Relaxed structures from a DFT study of a Si vacancy near the interface of nitrided SiO2 on the polar faces of 4H-SiC

They can include metastable forms and reference structures, such as a clean host or a free molecule. Learned potentials proposed many of the starting structures, and made any amorphous part.

A periodic cell (C83H3N13O62Si121, charge +2), relaxed in r2SCAN:
282
Lattice="11.0972 0 0 -0.4268 11.089 0 -0.4669 -0.38 26.8402" pbc="T T T"
C 7.979 0.698 0.467
C 2.014 2.059 0.716
C 6.321 6.49 0.748
C 3.244 7.283 0.691
Si 7.07 9.995 0.731
C 10.098 2.894 0.835
C 0.15 7.96 0.75
N 5.414 9.557 0.837
N 4.988 1.359 0.92
C 1.177 5.055 0.888
N 8.323 8.831 0.916
N 2.438 10.24 0.944
N 10.547 10.965 0.894
N 7.071 3.567 0.989
N 4.17 4.276 0.978
N 9.207 5.81 1.052
Si 9.725 1.071 1.328
Si 6.661 1.864 1.341
Si 4.998 7.805 1.27
Si 1.959 8.546 1.341
Si 1.583 0.33 1.353
Si 3.739 2.583 1.358
Si 0.743 3.317 1.436
Si 5.82 4.748 1.437
Si 2.915 5.503 1.433
Si 8.005 7.052 1.431
Si 10.014 9.348 1.373
Si 4.11 10.763 1.357
Si 8.75 4.102 1.455
Si -0.196 6.247 1.497
C 1.589 0.376 3.248
C 6.747 1.725 3.224
C 4.953 7.76 3.18
C 1.932 8.49 3.232
C 4.134 10.687 3.233
C 9.668 0.89 3.321
C 3.72 2.572 3.254
C 0.721 3.321 3.3
C 8.819 4.034 3.315
C 5.855 4.796 3.301
C 2.859 5.553 3.298
C -0.171 6.323 3.342
C 7.941 7.131 3.287
C 9.971 9.429 3.343
Si 6.275 -0.007 3.899
Si 3.305 0.858 3.898
Si 0.34 1.59 3.924
Si 8.409 2.264 3.933
Si 5.439 3.036 3.904
Si 2.452 3.813 3.924
Si 10.524 4.561 3.944
Si 7.542 5.318 3.938
Si 4.569 6.034 3.912
Si 1.56 6.775 3.927
Si 6.613 8.354 3.904
Si 3.665 8.98 3.867
Si 0.737 9.77 3.919
Si 9.64 7.595 3.963
C 9.253 10.601 4.024
C 8.954 10.513 5.522
C 6.295 0.116 5.777
C 3.309 0.857 5.782
C 0.33 1.609 5.787
C 8.414 2.343 5.798
C 5.447 3.072 5.782
C 2.461 3.825 5.797
C 10.552 4.56 5.81
C 7.561 5.321 5.804
C 4.588 6.055 5.789
C 1.588 6.78 5.805
C 9.685 7.529 5.818
C 6.702 8.276 5.781
C 3.715 8.987 5.766
C 0.752 9.731 5.785
Si 1.603 0.365 6.425
Si 9.712 1.129 6.381
Si 6.715 1.847 6.431
Si 3.74 2.588 6.42
Si 0.753 3.339 6.425
Si 8.838 4.081 6.421
Si 5.857 4.811 6.429
Si 2.884 5.554 6.427
Si -0.123 6.291 6.431
Si 7.982 7.037 6.443
Si 4.993 7.772 6.433
Si 2.021 8.495 6.441
Si 10.146 9.24 6.403
Si 7.155 9.992 6.366
Si 4.149 10.707 6.424
C 9.704 1.086 8.25
C 1.603 0.359 8.286
C 6.717 1.851 8.304
C 3.746 2.595 8.289
C 0.75 3.332 8.29
C 8.836 4.081 8.28
C 5.857 4.811 8.307
C 2.889 5.556 8.296
C -0.125 6.302 8.293
C 7.989 7.037 8.317
C 5.004 7.77 8.308
C 2.018 8.504 8.323
C 10.126 9.265 8.285
C 7.174 9.995 8.256
C 4.157 10.717 8.305
Si -0.1 -0.11 8.941
Si 8.004 0.625 8.934
Si 5.009 1.359 8.949
Si 2.049 2.075 8.902
Si 10.107 2.832 8.868
Si 7.14 3.584 8.946
Si 1.176 5.091 8.905
Si 9.278 5.796 8.948
Si 8.43 8.764 8.943
Si 5.443 9.489 8.936
Si 4.155 4.319 8.959
Si 6.282 6.536 8.956
Si 3.299 7.271 8.971
Si 0.303 8.016 8.957
Si 2.446 10.226 8.969
C 10.098 2.826 10.711
C -0.096 -0.102 10.837
C 8.003 0.627 10.823
C 5.004 1.36 10.834
C 2.057 2.064 10.753
C 7.149 3.591 10.83
C 1.176 5.102 10.757
C 9.283 5.795 10.838
C 6.286 6.538 10.84
C 8.428 8.775 10.828
C 5.436 9.482 10.832
C 4.158 4.323 10.858
C 3.292 7.266 10.866
C 0.289 8.015 10.857
C 2.438 10.224 10.868
Si 0.744 3.329 11.164
Si 9.723 1.137 11.446
Si 6.712 1.866 11.45
Si 8.877 4.057 11.449
Si 8.001 7.043 11.447
Si 1.603 0.39 11.516
Si 3.717 2.595 11.476
Si 5.876 4.816 11.49
Si 2.856 5.535 11.505
Si -0.11 6.272 11.503
Si 5 7.748 11.5
Si 1.996 8.491 11.499
Si 10.13 9.277 11.487
Si 7.135 9.995 11.462
Si 4.157 10.721 11.47
C 0.743 3.324 12.885
C 9.737 1.166 13.337
C 6.696 1.88 13.313
C 8.009 7.056 13.306
C 7.122 10.006 13.344
C 3.7 2.607 13.377
C 8.912 4.046 13.361
C 5.916 4.829 13.396
C 2.836 5.5 13.435
C -0.118 6.25 13.45
C 4.98 7.722 13.415
C 1.977 8.481 13.377
C 10.124 9.309 13.39
C 4.15 10.707 13.355
C 1.604 0.412 13.498
Si 0.369 1.835 13.911
Si 8.418 2.355 13.934
Si 2.224 3.732 13.902
Si -0.364 4.379 13.915
Si 7.673 5.328 13.935
Si 3.694 8.979 13.939
Si 6.267 0.157 13.957
Si 3.347 0.884 14.017
Si 5.435 3.125 14
Si 9.686 7.581 13.971
Si 6.71 8.261 13.981
Si 8.816 10.55 13.955
Si 4.564 5.962 14.062
Si 1.577 6.728 14.098
Si 0.729 9.739 14.084
C 0.746 3.296 15.207
O 7.96 5.453 15.547
H 6.718 8.257 15.46
O 3.653 0.966 15.639
O 8.403 2.19 15.571
O 3.496 8.939 15.56
O 8.565 10.737 15.587
N 6.313 0.41 15.698
O 4.567 5.688 15.698
N 9.51 7.779 15.679
N 5.389 3.107 15.757
N 0.746 9.427 15.829
N 1.64 6.793 15.873
Si 7.936 0.755 16.203
Si 5.07 1.467 16.306
H 0.731 3.27 16.295
Si 2.145 8.434 16.309
Si 8.992 6.322 16.447
Si 5.021 4.502 16.738
O 10.365 5.447 16.709
Si -0.617 8.781 16.712
Si 0.617 6.257 17.194
O 6.126 5.178 17.724
O 0.038 7.69 17.735
O 7.926 0.874 17.781
O 3.912 3.941 17.822
O 8.226 6.774 17.766
O 2.61 8.405 17.834
O 9.758 9.696 17.835
O 4.917 1.53 17.922
Si 6.87 6.363 18.531
O 1.155 5.661 18.628
Si 3.992 2.603 18.747
O 5.952 7.69 18.692
O 0.275 0.664 18.835
O 2.514 1.995 18.954
Si 10.006 10.482 19.221
Si 7.62 0.393 19.282
O 6.027 10.351 19.338
Si 2.471 8.857 19.364
O 2.066 10.421 19.351
Si 1.725 0.744 19.556
Si 5.53 8.847 19.746
O 9.002 -0.227 19.806
O 7.418 5.841 19.954
Si 0.67 6.395 20.033
O 3.944 8.791 20.016
O 7.395 1.744 20.142
O 10.127 6.244 20.12
O 1.433 7.845 20.108
O 4.606 2.84 20.218
O -0.382 9.812 20.561
Si 8.795 5.541 20.747
O 8.914 3.912 20.856
O 1.442 0.86 21.167
O 6.221 8.454 21.154
Si 7.907 2.73 21.328
O 1.149 5.675 21.418
Si 5.113 2.634 21.729
Si 0.218 10.678 21.814
O 6.537 3.389 21.917
O 5.401 1.078 22.13
O 8.571 6.137 22.233
O 7.597 10.436 22.162
O 8.648 1.861 22.491
Si 6.607 9.218 22.502
O 10.541 0.068 22.767
O 3.983 3.133 22.766
O 1.255 9.903 22.801
Si 8.986 0.352 22.962
Si 1.279 5.794 23.011
O 5.322 9.827 23.277
Si 5.259 0.253 23.506
Si 7.708 6.621 23.481
O 2.368 6.911 23.453
O 7.336 8.183 23.471
O 1.805 4.376 23.561
O 6.351 5.746 23.657
O -0.084 6.164 23.806
O 3.711 0.224 23.895
Si 3.167 3.673 24.033
Si 2.02 10.359 24.154
O 8.634 0.069 24.55
O 6.122 0.917 24.749
O 4.166 4.699 24.8
Si 5.275 5.866 24.839
O 8.591 6.511 24.82
O 4.567 7.332 24.821
Si 2.962 7.528 24.808
O 2.544 9.063 24.951
O 1.489 0.135 25.132
O 2.639 2.546 25.079
Si 10.091 6.076 25.123
O -0.07 2.178 25.23
O 8.249 2.443 25.349
Si 7.595 0.945 25.424
O 9.978 4.497 25.541
Si 1.415 1.66 25.666
Si 9.726 2.929 25.839
O 2.437 6.711 26.131
O 6.137 5.822 26.214
O -0.412 7.212 26.179
H 0.752 4.692 26.638

A periodic cell (C83H3N13O62Si121, charge +2), relaxed in r2SCAN:
282
Lattice="11.0972 0 0 -0.4268 11.089 0 -0.4669 -0.38 26.8402" pbc="T T T"
C 7.983 0.702 0.551
C 0.262 7.904 0.594
C 2.031 2.032 0.726
C 3.326 7.279 0.696
C 10.127 2.883 0.84
C 6.369 6.517 0.759
N 5.014 1.375 0.931
C 1.231 5.027 0.87
N 8.415 8.805 0.914
Si 10.063 9.272 0.882
N 10.535 10.919 0.93
N 7.103 3.606 0.975
N 4.209 4.273 0.983
N 9.267 5.808 1.015
N 5.479 9.584 0.955
N 2.481 10.24 0.955
Si 6.676 1.913 1.35
Si 5.071 7.854 1.307
Si 2.037 8.537 1.314
Si 7.152 10.075 1.313
Si 1.614 0.305 1.371
Si 9.671 1.092 1.363
Si 3.76 2.582 1.365
Si 0.768 3.297 1.44
Si 8.78 4.115 1.432
Si 5.853 4.779 1.436
Si 2.964 5.502 1.429
Si -0.138 6.222 1.448
Si 8.074 7.051 1.418
Si 4.171 10.766 1.377
C 1.518 0.312 3.248
C 6.693 1.878 3.246
C 5.047 7.804 3.217
C 2.009 8.469 3.211
C 9.576 0.939 3.326
C 3.697 2.577 3.26
C 0.718 3.284 3.304
C 8.84 4.083 3.298
C 5.876 4.85 3.301
C 2.904 5.549 3.295
C -0.085 6.278 3.297
C 8.05 7.127 3.278
C 7.33 10.149 3.305
C 4.154 10.732 3.258
Si 6.254 0.198 3.925
Si 3.268 0.856 3.909
Si 0.259 1.547 3.931
Si 8.354 2.381 3.932
Si 5.408 3.113 3.91
Si 2.443 3.811 3.924
Si 10.551 4.552 3.93
Si 7.577 5.353 3.935
Si 4.605 6.076 3.919
Si 1.622 6.763 3.907
Si 9.791 7.565 3.915
Si 6.762 8.345 3.912
Si 3.726 9.008 3.877
Si 0.706 9.645 3.886
C 8.505 10.816 4.013
C 8.738 10.585 5.516
C 6.242 0.168 5.792
C 3.268 0.883 5.787
C 0.29 1.621 5.792
C 8.387 2.391 5.793
C 5.418 3.113 5.789
C 2.438 3.845 5.797
C 10.541 4.591 5.798
C 7.554 5.353 5.801
C 4.576 6.077 5.795
C 1.586 6.799 5.789
C 9.683 7.569 5.778
C 6.688 8.298 5.786
C 3.696 9.017 5.772
C 0.703 9.747 5.759
Si 1.567 0.386 6.412
Si 9.674 1.156 6.38
Si 6.685 1.888 6.444
Si 3.714 2.615 6.423
Si 0.731 3.357 6.42
Si 8.825 4.119 6.423
Si 5.844 4.843 6.434
Si 2.872 5.572 6.424
Si -0.124 6.322 6.417
Si 7.97 7.07 6.432
Si 4.979 7.794 6.431
Si 1.996 8.515 6.43
Si 10.088 9.295 6.358
Si 7.09 10.02 6.393
Si 4.113 10.743 6.43
C 9.668 1.115 8.248
C 1.57 0.379 8.276
C 6.691 1.885 8.313
C 3.72 2.62 8.29
C 0.723 3.355 8.286
C 8.816 4.112 8.281
C 5.839 4.84 8.31
C 2.867 5.579 8.292
C -0.146 6.332 8.279
C 7.973 7.066 8.308
C 4.98 7.796 8.308
C 1.989 8.531 8.312
C 10.08 9.305 8.252
C 7.122 10.022 8.275
C 4.124 10.745 8.31
Si -0.134 -0.081 8.933
Si 7.971 0.651 8.939
Si 2.022 2.097 8.896
Si 10.081 2.857 8.867
Si 1.153 5.116 8.899
Si 9.257 5.825 8.944
Si 0.271 8.049 8.937
Si 8.394 8.795 8.937
Si 5.407 9.514 8.947
Si 4.982 1.385 8.953
Si 7.119 3.615 8.951
Si 4.133 4.345 8.959
Si 6.26 6.565 8.954
Si 3.274 7.296 8.965
Si 2.416 10.253 8.965
C 2.033 2.086 10.749
C 10.074 2.85 10.71
C -0.123 -0.079 10.83
C 7.977 0.651 10.827
C 4.981 1.385 10.837
C 7.127 3.616 10.835
C 1.153 5.127 10.751
C 9.261 5.819 10.835
C 6.264 6.563 10.84
C 0.261 8.043 10.842
C 8.403 8.8 10.823
C 5.406 9.504 10.84
C 4.136 4.346 10.858
C 3.267 7.29 10.861
C 2.412 10.249 10.864
Si 0.72 3.353 11.159
Si 9.697 1.161 11.445
Si 7.979 7.067 11.445
Si 1.577 0.413 11.511
Si 6.689 1.891 11.454
Si 3.692 2.619 11.476
Si 8.855 4.08 11.45
Si 5.854 4.84 11.493
Si 2.834 5.559 11.502
Si -0.133 6.298 11.495
Si 4.975 7.77 11.502
Si 1.97 8.516 11.491
Si 10.105 9.301 11.481
Si 7.109 10.018 11.463
Si 4.13 10.745 11.471
C 0.722 3.346 12.881
C 9.715 1.187 13.338
C 6.675 1.9 13.317
C 7.988 7.077 13.304
C 7.101 10.025 13.343
C 3.678 2.628 13.377
C 8.892 4.066 13.363
C 5.894 4.848 13.4
C 2.816 5.521 13.432
C -0.136 6.273 13.443
C 4.958 7.74 13.418
C 1.956 8.504 13.369
C 10.102 9.33 13.384
C 4.128 10.729 13.354
C 1.581 0.433 13.494
Si 0.348 1.856 13.907
Si 8.396 2.373 13.941
Si 2.203 3.753 13.9
Si -0.383 4.402 13.912
Si 7.653 5.349 13.934
Si 3.673 9.001 13.934
Si 6.247 0.175 13.958
Si 3.325 0.904 14.017
Si 5.413 3.143 14.004
Si 9.667 7.602 13.967
Si 6.689 8.281 13.981
Si 8.795 10.569 13.954
Si 4.542 5.978 14.071
Si 1.56 6.753 14.089
Si 0.707 9.76 14.08
C 0.727 3.316 15.202
O 7.947 5.472 15.544
H 6.7 8.275 15.46
O 3.632 0.98 15.639
O 8.383 2.199 15.579
O 3.477 8.966 15.555
O 8.55 10.748 15.586
N 6.296 0.42 15.699
O 4.545 5.688 15.709
N 9.495 7.794 15.676
N 5.367 3.113 15.761
N 0.727 9.446 15.824
N 1.635 6.819 15.861
Si 7.919 0.76 16.212
Si 5.051 1.473 16.308
H 0.712 3.288 16.291
Si 2.129 8.461 16.306
Si 8.99 6.331 16.438
Si 5.011 4.504 16.75
O 10.367 5.457 16.68
Si -0.628 8.79 16.711
Si 0.616 6.268 17.173
O 6.137 5.17 17.718
O 0.031 7.693 17.726
O 7.917 0.855 17.792
O 8.247 6.764 17.775
O 2.591 8.451 17.83
O 9.755 9.699 17.842
O 4.907 1.52 17.924
O 3.922 3.936 17.854
Si 6.897 6.332 18.54
O 1.174 5.655 18.588
O 5.986 7.661 18.713
Si 4.008 2.595 18.777
O 0.31 0.637 18.852
O 2.532 1.993 19.022
Si 10.025 10.466 19.236
Si 7.638 0.374 19.3
Si 2.487 8.85 19.378
O 6.051 10.323 19.366
O 2.105 10.42 19.431
Si 1.742 0.735 19.608
O 9.026 -0.234 19.824
Si 5.555 8.816 19.763
O 7.463 5.773 19.943
Si 0.713 6.358 20.015
O 3.966 8.749 20.009
O 10.175 6.192 20.136
O 1.451 7.821 20.102
O 7.429 1.724 20.165
O 4.661 2.814 20.236
O -0.368 9.783 20.572
Si 8.833 5.501 20.76
O 8.96 3.876 20.913
O 1.415 0.845 21.212
O 6.235 8.408 21.172
Si 7.951 2.687 21.368
O 1.251 5.609 21.363
Si 5.164 2.588 21.747
Si 0.22 10.636 21.84
O 6.581 3.349 21.952
O 5.45 1.033 22.147
O 8.593 6.147 22.221
O 7.595 10.392 22.192
O 8.682 1.802 22.526
Si 6.604 9.17 22.526
O 10.541 -0.022 22.815
O 4.032 3.07 22.787
O 1.274 9.864 22.813
Si 8.99 0.288 23.009
Si 1.332 5.724 22.96
O 5.307 9.775 23.276
Si 5.278 0.208 23.522
O 1.882 4.335 23.548
Si 7.752 6.595 23.496
O 2.336 6.892 23.455
O 7.33 8.14 23.502
O 6.441 5.661 23.691
O -0.087 6.012 23.683
O 3.722 0.204 23.886
Si 3.227 3.625 24.051
Si 2.05 10.32 24.16
O 8.641 -0.015 24.598
O 4.609 7.283 24.676
O 6.134 0.842 24.782
O 4.236 4.641 24.817
Si 5.323 5.832 24.828
O 8.681 6.52 24.815
Si 3.013 7.493 24.777
Si 10.155 5.968 25.039
O 2.59 9.025 24.954
O 2.662 2.512 25.097
O 1.523 0.084 25.157
O -0.051 2.103 25.236
O 8.261 2.348 25.374
Si 7.594 0.846 25.49
O 9.984 4.415 25.5
Si 1.442 1.616 25.676
Si 9.736 2.853 25.833
O 2.585 6.67 26.13
O -0.182 7.049 26.056
O 6.163 5.879 26.216
H 0.813 4.636 26.62

A periodic cell (C83H3N13O62Si121, charge +4), relaxed in r2SCAN:
282
Lattice="11.0972 0 0 -0.4268 11.089 0 -0.4669 -0.38 26.8402" pbc="T T T"
C 7.986 0.702 0.494
C 2.026 2.061 0.697
C 6.339 6.5 0.729
C 3.281 7.286 0.679
C 0.213 7.938 0.674
C 10.126 2.915 0.787
N 8.378 8.769 0.831
N 10.56 10.964 0.846
N 5.007 1.378 0.91
C 1.206 5.052 0.869
N 5.443 9.573 0.883
N 2.474 10.252 0.941
N 7.089 3.6 0.959
N 4.186 4.283 0.968
N 9.246 5.802 1.008
Si 7.134 10.015 1.128
Si 9.728 1.108 1.21
Si 10.03 9.307 1.203
Si 1.602 0.332 1.315
Si 6.678 1.9 1.312
Si 3.752 2.589 1.332
Si 5.038 7.85 1.256
Si 1.995 8.564 1.316
Si 4.158 10.769 1.344
Si 0.759 3.316 1.406
Si 8.771 4.11 1.407
Si 5.834 4.769 1.412
Si 2.938 5.51 1.413
Si 8.046 7.051 1.366
Si -0.167 6.242 1.453
C 1.597 0.38 3.223
C 9.63 0.887 3.208
C 6.706 1.854 3.218
C 3.711 2.589 3.244
C 5.011 7.801 3.185
C 1.938 8.521 3.221
C 9.928 9.427 3.24
C 7.372 10.084 3.198
C 4.197 10.726 3.24
C 0.708 3.305 3.285
C 8.835 4.028 3.286
C 5.851 4.822 3.288
C 2.87 5.57 3.29
C -0.152 6.331 3.313
C 7.972 7.032 3.254
C 8.829 10.489 3.35
Si 6.354 0.146 3.848
Si 6.756 8.312 3.831
Si 3.7 9.018 3.844
Si 0.657 9.793 3.848
Si 3.314 0.869 3.871
Si 0.281 1.541 3.854
Si 8.4 2.272 3.857
Si 5.42 3.088 3.879
Si 2.439 3.816 3.895
Si 10.529 4.564 3.903
Si 7.555 5.293 3.9
Si 4.587 6.068 3.887
Si 1.572 6.798 3.892
Si 9.632 7.594 3.881
C 6.324 0.126 5.765
C 3.301 0.865 5.775
C 0.277 1.567 5.76
C 8.421 2.293 5.765
C 5.435 3.084 5.778
C 2.439 3.823 5.785
C 10.541 4.575 5.788
C 7.562 5.308 5.788
C 4.586 6.066 5.781
C 1.579 6.794 5.787
C 9.661 7.581 5.779
C 6.726 8.3 5.754
C 3.699 9.005 5.759
C 0.681 9.755 5.759
Si 1.59 0.37 6.395
Si 9.696 1.108 6.447
Si 6.705 1.856 6.412
Si 3.727 2.597 6.399
Si 0.724 3.333 6.392
Si 8.84 4.069 6.394
Si 5.851 4.817 6.409
Si 2.873 5.56 6.398
Si -0.13 6.313 6.399
Si 7.975 7.034 6.415
Si 4.988 7.787 6.405
Si 1.994 8.508 6.412
Si 4.148 10.717 6.402
Si 10.125 9.248 6.473
Si 7.103 9.983 6.467
C 1.584 0.361 8.278
C 9.689 1.086 8.297
C 6.708 1.856 8.303
C 3.732 2.6 8.284
C 0.731 3.328 8.277
C 8.827 4.078 8.27
C 5.848 4.818 8.301
C 2.876 5.559 8.282
C -0.139 6.309 8.277
C 7.98 7.04 8.307
C 4.995 7.778 8.299
C 2 8.512 8.312
C 10.113 9.261 8.332
C 7.135 9.99 8.326
C 4.145 10.723 8.301
Si 4.998 1.362 8.94
Si 2.036 2.077 8.888
Si 10.095 2.838 8.871
Si 7.131 3.588 8.936
Si 4.147 4.324 8.944
Si 1.164 5.09 8.881
Si 9.267 5.796 8.932
Si 6.272 6.539 8.944
Si 3.289 7.274 8.95
Si -0.105 -0.11 8.962
Si 7.98 0.628 8.96
Si 0.299 8.008 8.961
Si 8.412 8.755 8.965
Si 5.411 9.486 8.956
Si 2.435 10.232 8.955
C 10.079 2.833 10.719
C 1.16 5.106 10.745
C 7.984 0.632 10.845
C 4.99 1.366 10.834
C 2.045 2.064 10.755
C 7.137 3.597 10.829
C 9.268 5.799 10.834
C 6.272 6.545 10.839
C 8.412 8.778 10.847
C -0.109 -0.098 10.855
C 4.146 4.329 10.853
C 3.279 7.27 10.858
C 0.275 8.015 10.864
C 5.411 9.484 10.852
C 2.422 10.23 10.865
Si 0.719 3.345 11.162
Si 1.586 0.397 11.53
Si 9.704 1.148 11.463
Si 6.691 1.881 11.464
Si 3.698 2.608 11.481
Si 8.858 4.07 11.457
Si 5.857 4.828 11.495
Si 2.835 5.544 11.501
Si -0.129 6.277 11.505
Si 7.983 7.048 11.457
Si 4.978 7.753 11.511
Si 1.977 8.498 11.502
Si 10.114 9.282 11.502
Si 7.111 10.001 11.482
Si 4.132 10.732 11.482
C 0.744 3.308 12.885
C 6.685 1.883 13.322
C 8 7.054 13.312
C 9.726 1.165 13.351
C 3.694 2.612 13.377
C 8.909 4.041 13.366
C 5.911 4.829 13.399
C 2.828 5.497 13.432
C -0.122 6.239 13.45
C 4.971 7.719 13.422
C 1.971 8.477 13.376
C 10.114 9.309 13.398
C 7.108 10.004 13.359
C 4.139 10.712 13.364
C 1.596 0.409 13.503
Si 0.35 1.838 13.933
Si 2.204 3.741 13.925
Si -0.376 4.384 13.944
Si 6.25 0.166 13.989
Si 3.331 0.893 14.045
Si 8.4 2.361 13.964
Si 5.419 3.136 14.033
Si 7.663 5.334 13.956
Si 9.67 7.589 13.993
Si 6.695 8.264 14.007
Si 3.678 8.988 13.957
Si 8.797 10.553 13.982
Si 4.547 5.967 14.089
Si 1.561 6.74 14.123
Si 0.713 9.741 14.111
C 0.73 3.301 15.218
H 6.702 8.252 15.484
O 8.393 2.19 15.59
O 7.963 5.449 15.554
O 3.484 8.949 15.569
O 8.549 10.742 15.602
N 6.3 0.419 15.713
O 3.64 0.978 15.652
O 4.544 5.678 15.708
N 9.499 7.78 15.688
N 5.378 3.112 15.772
N 0.738 9.42 15.835
N 1.643 6.799 15.877
Si 7.923 0.756 16.243
Si 5.057 1.474 16.339
H 0.714 3.276 16.306
Si 2.143 8.442 16.342
Si 8.993 6.317 16.467
O 10.376 5.445 16.681
Si -0.63 8.781 16.736
Si 5.013 4.506 16.776
Si 0.619 6.248 17.212
O 6.135 5.187 17.72
O 0.036 7.682 17.731
O 7.908 0.874 17.809
O 3.905 3.937 17.84
O 8.234 6.771 17.777
O 9.75 9.699 17.84
O 4.909 1.534 17.942
O 2.608 8.416 17.853
O 1.169 5.648 18.62
Si 6.88 6.358 18.56
O 5.965 7.684 18.7
O 0.299 0.642 18.831
Si 3.992 2.608 18.791
O 2.52 1.993 18.994
Si 10.017 10.476 19.24
Si 7.622 0.388 19.326
Si 2.482 8.853 19.4
O 6.033 10.342 19.355
O 2.092 10.42 19.386
Si 1.732 0.736 19.592
O 9.015 -0.229 19.815
Si 5.546 8.835 19.769
O 7.442 5.809 19.957
Si 0.692 6.369 20.048
O 3.958 8.766 20.029
O 10.153 6.215 20.122
O 1.438 7.828 20.107
O 7.412 1.745 20.168
O 4.643 2.858 20.232
O -0.369 9.79 20.561
Si 8.818 5.525 20.769
O 8.94 3.902 20.892
O 1.421 0.846 21.191
O 6.246 8.429 21.162
Si 7.934 2.719 21.367
O 1.206 5.635 21.401
Si 5.14 2.632 21.751
Si 0.216 10.647 21.833
O 6.564 3.381 21.949
O 5.412 1.072 22.132
O 8.589 6.162 22.231
O 7.577 10.44 22.164
O 8.681 1.84 22.514
Si 6.604 9.208 22.514
O 10.533 0.008 22.785
O 3.995 3.132 22.765
O 1.266 9.873 22.803
Si 8.985 0.323 22.985
Si 1.31 5.774 22.998
O 5.297 9.805 23.253
O 2.378 6.907 23.446
Si 5.259 0.236 23.503
Si 7.727 6.632 23.487
O 7.342 8.187 23.488
O 1.825 4.37 23.582
O 6.386 5.732 23.653
O -0.078 6.146 23.741
O 3.707 0.221 23.879
Si 3.191 3.666 24.04
Si 2.031 10.344 24.152
O 8.635 0.026 24.567
O 6.122 0.885 24.75
O 4.194 4.689 24.804
Si 5.298 5.861 24.82
O 8.625 6.524 24.82
O 4.591 7.325 24.786
Si 2.992 7.528 24.788
O 2.56 9.054 24.959
O 1.501 0.117 25.135
O 2.664 2.533 25.081
Si 10.121 6.053 25.069
O -0.055 2.157 25.196
O 8.254 2.398 25.339
Si 7.587 0.893 25.441
O 9.998 4.478 25.486
Si 1.429 1.65 25.642
Si 9.733 2.913 25.781
O 2.492 6.704 26.13
O -0.307 7.166 26.12
O 6.153 5.832 26.202
H 0.777 4.678 26.618
